We ran r2SCAN+rVV10 on the reaction C5H13O3Si* + H2O → C5H14O3Si + OH* at a full inhibitor layer of trimethoxy(propyl)silane (bound by Si(nPr)(OMe)3 + H* → SiC5H13O2* + CH4O; 2.5 per nm²) on amorphous HfO2 with 6.7 OH per 100 Å² of surface (1.19 nm² cell) (remark: one patch of a glass that a learned potential made) and found that its length of the new O-Hf bond in the product is 2.04 Å.
We ran hybrid DFT (HSE06) on the N_O–N_O complex in wurtzite zinc monoxide in P6_3mc (charge +1, spin 1/2, about C1 symmetry, nucleus: N with 1 N at 1.18 Å and 2 Zn at 2.10 to 2.16 Å, part of the defect and with the most spin) (remark: this charge is never the stable one) and found that its ¹⁴N Fermi contact hyperfine constant is 10.5 MHz, its nitrogen-14 anisotropic hyperfine parameter (A∥ − a)/2 is 25.6 MHz, its ¹⁴N quadrupole coupling constant e²qQ/h is 5.02 MHz, its quadrupolar asymmetry parameter η_Q is 0.05, its Voronoi atomic spin population ρ is 0.443 electrons and its PAW-sphere s spin population of the atom is 0.009 electrons.
We ran RPBE on r2SCAN geometries on Ni-site Mo in amorphous Ni50Zr50 (mean over sites) (remark: the same calculation in r2SCAN missed its lab check; a learned potential made the glass; only 1 site gave a value; sites were chosen for an easy hop of the host's atom) and found that its ΔQ relative to Ni self-diffusion (ΔE_m − E_b, vacancy mechanism, E_b > 0 for attraction) is 0.17 eV.
We ran r2SCAN-D4//ωB97X-D3(BJ) on the gas-phase dissociative electron attachment e⁻ + NbF5 → NbF4 + F⁻ (remark: not checked against measurements) and found that its thermodynamic threshold (T = 0 K) is 2.23 eV.
We ran HSE06+D3(BJ) on a Se vacancy with added F near the interface of amorphous HfO2 on monolayer WSe2 (1.6 Å into the monolayer WSe2 from interface 1) (remark: one site in one model; not checked against measurements) and found that its binding energy (positive if bound) relative to interstitial F 1.8 Å into the amorphous HfO2 (Fermi level at the VBM of monolayer WSe2) is 1.36 eV.
We ran scalar-relativistic MP2 on an isolated pair of neutral Ti and Ga atoms (lowest electronic state found, relative to the separate atoms) (remark: not checked against measurements) and found that its interatomic potential at 0.6 Å is 631.8 eV, its interatomic potential at 0.7 Å is 368.7 eV, its interatomic potential at 0.8 Å is 230.0 eV, its interatomic potential at 0.9 Å is 147.9 eV, its interatomic potential at 1 Å is 95.38 eV and its interatomic potential at 1.1 Å is 61.04 eV.
When an O atom (bonded to 2 In, 1 Ga and 1 Zn at 2.08 to 2.33 Å) in InGaZnO4 (amorphous, low density, 5.24 g/cm³) (defect-free, quenched sample 1) is calculated with DFT (r2SCAN) (remark: such values missed their lab check; a learned potential made the glass), the ¹⁷O QCC (C_Q) is -3.18 MHz and the η_Q is 0.56.
When the gas-phase dissociation SnMeI2 → SnI2 + CH3 is calculated with B2GP-PLYP-D3(BJ)//ωB97X-D3(BJ) (remark: not checked against measurements), the bond dissociation energy D_0 is 1.00 eV.
When the band of the symmetric C-H stretch of CH3 bonded to C (3 modes per cell) at the reacting site after the step Ge-H* + Hf(NEtMe)4 → Ge-Hf(NEtMe)3* + HNEtMe on H/Ge(100)-(2×1) at 1 ML coverage (one H on each dimerized Ge) (1.3 nm² cell) is calculated with DFT (PBEsol) (remark: the product may have lower forms), the intensity-weighted centroid of the harmonic frequencies is 2950 cm^-1.
We ran LAK on r2SCAN+rVV10 geometries on 2H-WS2 (P63/mmc) with As on 2.08% of the S sites (7.7×10²⁰ cm⁻³) (bulk layered crystal, periodic array of neutral dopants, at the undoped r2SCAN+rVV10 lattice, no spin-orbit coupling) (remark: the same calculation in HSE06 missed its lab check) and found that its rigid-band optical mass of the undoped host at the same hole density is 0.776 m_0 and its unscreened plasma energy of the undoped host in the rigid-band approximation at the same hole concentration is 1.17 eV.
We ran ωB97M-V without VV10//ωB97X-D3(BJ) on gaseous ZnMe(OAc) (name: (acetato)(methyl)zinc) (remark: not checked against measurements) and found that its isotropic static electronic polarizability is 9.91 Å^3.
When an O atom (bonded to 3 Ga; 3.01 Å from the defect) (the higher in shift of 2 such) at an O vacancy holding two H (charge 0; as two H on metals; the missing O was bonded to 3 Ga; nearest metals Ga at 1.8 Å, Ga at 1.8 Å, Ga at 2.5 Å, Ga at 3.1 Å and Ga at 3.5 Å) in amorphous-phase Ga2O3 is calculated with DFT (r2SCAN) (remark: not checked against measurements; a learned potential made the glass; with the core hole its sign may differ), the initial-state O 1s core-level binding energy shift relative to the O average in the defect-free film is 0.85 eV and the initial-state chemical shift of the O 1s XPS binding energy from the same atom's defect-free value is 0.10 eV.
When C2H4 adsorbed on β-Si3N4(0001) with 6.0 NH2 and 6.0 NH per nm² (coverage 0.67 per nm², intact) is calculated with ωB97M-V//r2SCAN+rVV10 (remark: not checked against measurements), the E_ads (negative for stable adsorption) is -0.23 eV.
When Ru_i in amorphous La2O3 (charge +2, mean over cells) is calculated with HSE06 on r2SCAN geometries (remark: not checked against measurements; a learned potential made the glass; a lower path may be missing; a saddle is unconfirmed; may be too low, as a lower state was found), the effective migration barrier over 10 Å, measured from the lowest site is 5.53 eV.
We ran CCSD(T)//ωB97X-D3(BJ) on the splitting of a free SiCl2 molecule into neutral SiCl and Cl fragments (remark: not checked against measurements) and found that its bond dissociation energy D_0 is 4.41 eV.
When the gas-phase reaction TiCp2(OiPr)2 → TiCp2H(OiPr) + Me2CO is calculated with ωB97M-V//PBE0-D3(BJ) (remark: not checked against measurements), the ΔH(298 K) of reaction is 116.4 kJ/mol, the Gibbs free energy change of the reaction at 298 K and 1 bar is 56 kJ/mol, the Gibbs free energy change of the reaction at 500 K and 1 bar is 15 kJ/mol and the Gibbs free energy change of the reaction at 700 K and 1 bar is -26 kJ/mol.
When an isolated neutral N–Pt atom pair (lowest electronic state found, relative to the separate atoms) is calculated with scalar-relativistic CCSD(T) (remark: not checked against measurements), the interatomic potential at 0.2 Å is 8550.1 eV, the interatomic potential at 0.25 Å is 5271.2 eV, the interatomic potential at 0.3 Å is 3436.7 eV, the interatomic potential at 0.35 Å is 2303.6 eV, the interatomic potential at 0.4 Å is 1595.4 eV and the interatomic potential at 0.45 Å is 1139.9 eV.
When the rutile polymorph of TiO2 ((101) film at +1% biaxial strain, space group P21/c, the ideal rutile cell's axes, single domain at 0 K and fixed strain) is calculated with DFT-LDA (remark: the same calculation in r2SCAN+rVV10 missed its lab check; undoped rutile TiO2 comes out much too soft), the effective dielectric constant perpendicular to the film plane over a ±1 MV/cm field range is 274, the out-of-plane polarization change ΔP_⊥ under an applied field of 1 MV/cm is 24.22 μC cm⁻² and the dielectric energy storage density under a field of 1 MV/cm perpendicular to the film is 10.16 J/cm³.
We ran r2SCAN-D4/SMD//B3LYP-D4 on aqueous Si–N hydrolysis of the SiF3-N(SiH3)2 cluster model of SiN_x with water as the attacking species (3 further explicit waters, in pure water, an alternative to the lowest path found, associative path) (remark: this method missed its lab check; ωB97M-V's Si-N barriers are far below those from measured etch rates) and found that its Gibbs free energy of activation ΔG‡ at 25 °C for the greatest climb from the reactants or any previously reached minimum is 30.6 kJ/mol.
We ran r2SCAN+rVV10 on wurtzite ZnO with Be on 8.33% of the cation sites ((0001) film at +1% biaxial strain, one quasi-random Zn44Be4O48 cell, single domain) (remark: not checked against measurements) and found that its C11 is 217 GPa, its C12 is 127 GPa, its C13 is 114 GPa, its C33 is 215 GPa and its C44 is 43 GPa.
We ran HSE06//r2SCAN+rVV10 on the removal of one surface atom as H2O(g) on surface obtained by adsorbing 9.9 HF per nm² on bare a-Al2O3 (1.11 nm² cell) (remark: not checked against measurements; a rebuilt layer, which a real surface needn't reach; an upper bound; one patch of a glass that a learned potential made; the slab may be too thin) and found that its removal energy at the easiest site found, with any ligands taken from the surface is 0.62 eV.
We ran hybrid DFT (HSE06) on an O atom (bonded to 1 H at 0.99 Å, 1 Ga at 1.89 Å, 1 In at 2.15 Å and 1 Zn at 2.27 Å; bonded to the added H; 1.4 Å into the amorphous InGaZnO4 from the interface) at an O vacancy with added 2 H (charge +2; 1.0 Å into the amorphous SiO2 from the interface) in a stack of amorphous SiO2 on amorphous InGaZnO4 (remark: one small model of the interface; includes a wider rearrangement of the stack) and found that its q_O (IAO, ground state) is -0.81 e.
We ran harmonic transition-state theory on RPBE//rev-vdW-DF2 on the elementary step SiH2Br* → SiHBr* + H* on the Si-terminated (210) surface of TiSi (cell with b < c < a) and found that its log10(k_1/s⁻¹), forward step, T = 200 °C is 9.9, its log10(k_1/s⁻¹), forward step, T = 300 °C is 10.5, its log10(k_1/s⁻¹), forward step, T = 400 °C is 10.9 and its log10 of the reverse rate coefficient in s⁻¹ per surface site at 300 °C, for unit coverages of the reacting species is 12.2.
We ran LAK on r2SCAN geometries on a Ga atom (bonded to 4 O; 2.34 Å from the defect) at interstitial H (charge -1; as a hydroxyl; nearest metals Ga at 2.3 Å, Zn at 2.3 Å, In at 2.6 Å, Ga at 2.8 Å and Ga at 3.0 Å) in amorphous phase of In-Ga-Zn-O with 1:2:1 cation stoichiometry (remark: such values missed their lab check; a learned potential made the glass; it may ionize in a larger cell; metals trap two of the electrons, and in HSE06 such forms are almost never as stable as charge +1) and found that its ⁷¹Ga quadrupolar coupling constant C_Q is -15.8 MHz.
When the etch step (*Ge)(*GeH)(*Si)Si(OH) + H2O(g) + H2O(g) → (*Ge)(*GeH)Si(OH)2 + *SiH + H2O(g) (H2O breaking the Si-Si back bond, with a second H2O as the proton's relay) on hydrogen-passivated Si0.5Ge0.5(100)-2×1 surface with a single H bonded to every dimer atom (at the Si that starts bonded to O at 1.66, Si at 2.36, Ge at 2.41 and Ge at 2.47 Å, whose 2.36 Å bond breaks, 1.22 nm² cell) is calculated with HSE06-D3(BJ)//r2SCAN+rVV10 (remark: its k-points omit Γ, so the gap may be too wide; one random arrangement of the alloy), the calculated electronic band gap of the thin slab prior to the step, with surface states included is 2.02 eV, the energy of the highest occupied state of the initial slab, referenced to vacuum is -5.14 eV, the vacuum-aligned LUMO level of the starting slab is -3.12 eV, the calculated thin-slab band gap including surface states at the transition state is 1.85 eV, the calculated E_LUMO − E_HOMO of the reacted thin slab (surface states counted, any gas product removed) is 2.15 eV and the E_HOMO − E_vac of the slab (after the step, any gaseous product desorbed) is -5.18 eV.
We ran r2SCAN on HSE06 geometries on a Zr_i center in diamond cubic elemental silicon (charge +2, spin 1, about C3v symmetry, nucleus: Si with 4 Si at 2.34 to 2.46 Å and 1 Zr at 2.85 Å, 2.85 Å from the atom with the most spin, mean of 3 alike) and found that its Voronoi atomic spin population ρ is 0.125 electrons.
When cyclo[C(C)CHCHCHCHCH]_ad → CHCHCHCHCHCC_ad on the (110) surface of Mo is calculated with RPBE//rev-vdW-DF2 (remark: not checked against measurements), the energy change of the surface reaction, each species adsorbed on its own is -0.33 eV.
When the gas-phase ion-pair formation e⁻ + CH2SiH3 → SiH3CH⁺ (rearranged) + H⁻ + e⁻ (parent molecule: silylmethyl radical) is calculated with r2SCAN-D4//ωB97X-D3(BJ) (remark: not checked against measurements), the thermodynamic threshold (T = 0 K) is 10.44 eV.
When the aqueous reaction H2O + Si(OH)3(OSi(OH)2(OSi(OH)3)) → Si(OH)4 + Si(OH)3(OSi(OH)3) (undissociated molecules at 1 mol/L in pure water, no explicit solvent) is calculated with r2SCAN-D4/SMD//B3LYP-D4 (remark: checked against only a few measurements), the free-energy change ΔG from reactants to products at 25 °C is 8.0 kJ/mol.
We ran DD-RSH-CAM on Ge on As's site in zinc-blende GaAs in F-43m and found that its d_NN(Ge–Ga) at q = 0 is 2.41 Å and its off-center displacement of Ge (charge state 0) is 0.02 Å.
When the reaction Co(Me-amd)2* → Co(CH3NC(CH2)NCH3)(Me-amd)* + H* on Si-terminated CoSi2(111) (Me-amd: N,N'-dimethylacetamidinate) is calculated with r2SCAN+rVV10//rev-vdW-DF2 (remark: the same calculation in rev-vdW-DF2 missed its lab check; may be bound too weakly, as this method favours another spin), the E_TS − E_IS, with the adsorbed reactant as initial state is 0.56 eV and the E_a,app (from the gas-phase reactant) is -3.65 eV.
When MoOI4 surface species on a Mo3Si(110) slab with silicon termination is calculated with RPBE//rev-vdW-DF2 (remark: the same calculation in rev-vdW-DF2 missed its lab check), the adsorption energy (negative values indicate binding) is -2.20 eV and the E_f (vs. Mo(s), HI(g), H2O(g), H2(g)) is -3.10 eV.